Simulation summary

* orthorhombic Mn₃Ge in Pmmn: r2SCAN meta-GGA mean Mn on-site force constant 112 N/m, mean Ge on-site force constant 128 N/m
* YAM (Al₂Y₄O₉): r2SCAN meta-GGA mean Y on-site force constant 224 N/m, mean Al on-site force constant 483 N/m, mean O on-site force constant 221 N/m